GGA-PBEsol predicts that Y12Cu5In (011) in Immm has a surface energy γ of 1.2 J/m2. r²SCANh predicts that Hg8Zn7SnO16 in C2/m has an average volume per atom of 14 Å^3/atom. r²SCAN predicts that Ba8ZrNb19O36 (001) in P4/mmm has a surface energy γ of 1.1 J/m2. a search for hops corrected in HSE06 (with a learned potential, which alone relaxed some or all structures) predicts that ordered Cd0.25Zn0.75Se in P-43m (ion: Ag, by: interstitial, directions: 1) has a HSE06 migration barrier of interstitial Ag along the lowest-energy path of 0.28 eV.